{"compound": "LuRu2RhB2", "space_group": "Cmmm", "method": "DFT (PBEsol)", "polycrystalline longitudinal sound velocity [km s⁻¹]": 6.064, "polycrystalline shear wave velocity [km s⁻¹]": 3.312, "Debye temperature (elastic) [K]": 471.9}
{"compound": "ordered Ta0.25Nb0.75W0.5Mo0.5", "space_group": "I4mm", "method": "DFT (PBEsol)", "polycrystalline longitudinal sound velocity [km s⁻¹]": 5.323, "polycrystalline shear wave velocity [km s⁻¹]": 2.645, "Debye temperature (elastic) [K]": 347.9}
{"compound": "Zr2VC3", "space_group": "Immm", "method": "DFT (PBEsol)", "polycrystalline longitudinal sound velocity [km s⁻¹]": 8.620, "polycrystalline shear wave velocity [km s⁻¹]": 5.169, "Debye temperature (elastic) [K]": 756.2}
{"compound": "HfTa3CN3", "space_group": "Pm-3m", "method": "PET-OMAD-S (machine-learned potential)", "polycrystalline longitudinal sound velocity [km s⁻¹]": 5.823, "polycrystalline shear wave velocity [km s⁻¹]": 3.185, "Debye temperature (elastic) [K]": 478.9}
{"compound": "Sr2PdAuN", "space_group": "P4/mmm", "method": "DFT (PBEsol)", "polycrystalline longitudinal sound velocity [km s⁻¹]": 3.901, "polycrystalline shear wave velocity [km s⁻¹]": 2.161, "Debye temperature (elastic) [K]": 257.3}
{"compound": "V6Sn2O", "space_group": "Fm-3m", "method": "PET-OMat-S (machine-learned potential)", "remark": "doubtful: the cell is unstable against strain in DFT", "polycrystalline longitudinal sound velocity [km s⁻¹]": 5.206, "polycrystalline shear wave velocity [km s⁻¹]": 2.827, "Debye temperature (elastic) [K]": 366.6}
{"compound": "Ba2CaB2Se5S", "space_group": "P1", "method": "DFT (PBEsol)", "polycrystalline longitudinal sound velocity [km s⁻¹]": 3.557, "polycrystalline shear wave velocity [km s⁻¹]": 1.783, "Debye temperature (elastic) [K]": 201.1}
{"compound": "ordered In0.75Al0.25Bi", "space_group": "P-43m", "method": "PET-OMat-S+D3(BJ) (machine-learned potential)", "polycrystalline longitudinal sound velocity [km s⁻¹]": 2.838, "polycrystalline shear wave velocity [km s⁻¹]": 1.462, "Debye temperature (elastic) [K]": 146.3}
{"compound": "TiFeNiAl", "space_group": "F-43m", "method": "EAM (force field)", "polycrystalline longitudinal sound velocity [km s⁻¹]": 5.258, "polycrystalline shear wave velocity [km s⁻¹]": 2.403, "Debye temperature (elastic) [K]": 335.4}
{"compound": "La3CAs", "space_group": "Pm-3m", "method": "PET-MAD-S 1.6 (machine-learned potential)", "polycrystalline longitudinal sound velocity [km s⁻¹]": 4.279, "polycrystalline shear wave velocity [km s⁻¹]": 2.404, "Debye temperature (elastic) [K]": 267.9}
{"compound": "Mg3MoW2Rh6", "space_group": "Cmmm", "method": "DFT (PBEsol)", "polycrystalline longitudinal sound velocity [km s⁻¹]": 5.336, "polycrystalline shear wave velocity [km s⁻¹]": 3.031, "Debye temperature (elastic) [K]": 410.4}
{"compound": "TaCr", "space_group": "Pm-3m", "method": "PET-OMAD-S (machine-learned potential)", "polycrystalline longitudinal sound velocity [km s⁻¹]": 4.585, "polycrystalline shear wave velocity [km s⁻¹]": 2.035, "Debye temperature (elastic) [K]": 281.6}
{"compound": "ordered RbKSe0.75S0.25", "space_group": "Pm", "method": "DFT (PBEsol)", "polycrystalline longitudinal sound velocity [km s⁻¹]": 3.128, "polycrystalline shear wave velocity [km s⁻¹]": 1.716, "Debye temperature (elastic) [K]": 175.6}
{"compound": "Zr2Ti3VO2", "space_group": "Imm2", "method": "DFT (PBEsol)", "polycrystalline longitudinal sound velocity [km s⁻¹]": 6.687, "polycrystalline shear wave velocity [km s⁻¹]": 3.657, "Debye temperature (elastic) [K]": 503.6}
{"compound": "ZrTa2Rh9", "space_group": "P-3m1", "method": "DFT (PBEsol)", "polycrystalline longitudinal sound velocity [km s⁻¹]": 6.037, "polycrystalline shear wave velocity [km s⁻¹]": 3.434, "Debye temperature (elastic) [K]": 466.9}
{"compound": "fluorite-type strontium chloride", "expt.": "longitudinal speed of sound = 4.152 km/s (fluorite, single crystal, 300 K, isotropic Hill average from single-crystal elastic constants, ultrasonic pulse), transverse speed of sound = 2.116 km/s (fluorite), Debye temperature = 236.7 K (fluorite, 298 K, from elastic constants, from Hill average velocities, Brillouin scattering elastic constants)", "method": "r2SCAN meta-GGA", "polycrystalline longitudinal sound velocity [km s⁻¹]": 4.347, "polycrystalline shear wave velocity [km s⁻¹]": 2.221, "Debye temperature (elastic) [K]": 242.6}
{"compound": "SrCaAuAs", "space_group": "F-43m", "method": "MACE-MPA-0 (machine-learned potential)", "polycrystalline longitudinal sound velocity [km s⁻¹]": 3.174, "polycrystalline shear wave velocity [km s⁻¹]": 1.689, "Debye temperature (elastic) [K]": 189.2}
{"compound": "K2NbRuO6", "space_group": "Fm-3m", "method": "SevenNet-0 (machine-learned potential)", "polycrystalline longitudinal sound velocity [km s⁻¹]": 7.731, "polycrystalline shear wave velocity [km s⁻¹]": 4.274, "Debye temperature (elastic) [K]": 606.5}
{"compound": "ordered AuInTe0.5Se1.5", "space_group": "P1", "method": "DFT (PBEsol)", "polycrystalline longitudinal sound velocity [km s⁻¹]": 2.199, "polycrystalline shear wave velocity [km s⁻¹]": 1.160, "Debye temperature (elastic) [K]": 128.8}
{"compound": "Co3RhAs4", "space_group": "Pm", "method": "DFT (PBEsol)", "polycrystalline longitudinal sound velocity [km s⁻¹]": 5.682, "polycrystalline shear wave velocity [km s⁻¹]": 3.025, "Debye temperature (elastic) [K]": 422.6}
{"compound": "Fe6Sn3Si2Ge", "space_group": "Immm", "method": "r2SCAN meta-GGA", "polycrystalline longitudinal sound velocity [km s⁻¹]": 5.143, "polycrystalline shear wave velocity [km s⁻¹]": 1.902, "Debye temperature (elastic) [K]": 274.9}
{"compound": "BaCaZnSn", "space_group": "F-43m", "method": "DFT (PBEsol)", "polycrystalline longitudinal sound velocity [km s⁻¹]": 3.497, "polycrystalline shear wave velocity [km s⁻¹]": 2.041, "Debye temperature (elastic) [K]": 216.3}
{"compound": "ullmannite-type IrSbSe", "space_group": "P213", "method": "PET-OMAD-S (machine-learned potential)", "polycrystalline longitudinal sound velocity [km s⁻¹]": 4.625, "polycrystalline shear wave velocity [km s⁻¹]": 2.636, "Debye temperature (elastic) [K]": 323.0}
{"compound": "Y6Ge3Se2S", "space_group": "C2/m", "method": "DFT (PBEsol)", "polycrystalline longitudinal sound velocity [km s⁻¹]": 4.888, "polycrystalline shear wave velocity [km s⁻¹]": 2.794, "Debye temperature (elastic) [K]": 322.6}
{"compound": "ordered Zn0.25Mg0.75Se0.25Te0.5S0.25", "space_group": "Pm", "method": "DFT (PBEsol)", "polycrystalline longitudinal sound velocity [km s⁻¹]": 4.183, "polycrystalline shear wave velocity [km s⁻¹]": 2.039, "Debye temperature (elastic) [K]": 226.5}
{"compound": "D03 Mg3Y", "space_group": "Fm-3m", "method": "DFT (PBEsol)", "polycrystalline longitudinal sound velocity [km s⁻¹]": 5.324, "polycrystalline shear wave velocity [km s⁻¹]": 3.143, "Debye temperature (elastic) [K]": 360.1}
{"compound": "Ca4La3YZn4", "space_group": "Cm", "method": "DFT (PBEsol)", "remark": "doubtful: it relaxed to a cell whose proportions differ from the given one's by over 8%", "polycrystalline longitudinal sound velocity [km s⁻¹]": 3.719, "polycrystalline shear wave velocity [km s⁻¹]": 2.201, "Debye temperature (elastic) [K]": 237.8}
{"compound": "Eu2Au4ZnGaIn2", "space_group": "C222", "method": "r2SCAN meta-GGA", "polycrystalline longitudinal sound velocity [km s⁻¹]": 2.911, "polycrystalline shear wave velocity [km s⁻¹]": 1.057, "Debye temperature (elastic) [K]": 126.5}
{"compound": "TiRuFeGe", "space_group": "F-43m", "method": "WC", "polycrystalline longitudinal sound velocity [km s⁻¹]": 6.621, "polycrystalline shear wave velocity [km s⁻¹]": 3.612, "Debye temperature (elastic) [K]": 513.1}
{"compound": "Ti3Ta6MoW2", "space_group": "Immm", "method": "DFT (PBEsol)", "polycrystalline longitudinal sound velocity [km s⁻¹]": 4.603, "polycrystalline shear wave velocity [km s⁻¹]": 2.321, "Debye temperature (elastic) [K]": 302.8}
{"compound": "Sc6In4AlGa", "space_group": "I4/mmm", "method": "DFT (PBEsol)", "polycrystalline longitudinal sound velocity [km s⁻¹]": 4.946, "polycrystalline shear wave velocity [km s⁻¹]": 2.851, "Debye temperature (elastic) [K]": 344.3}
{"compound": "ZrTiAu", "space_group": "Imma", "method": "DFT (PBEsol)", "polycrystalline longitudinal sound velocity [km s⁻¹]": 4.677, "polycrystalline shear wave velocity [km s⁻¹]": 2.397, "Debye temperature (elastic) [K]": 303.2}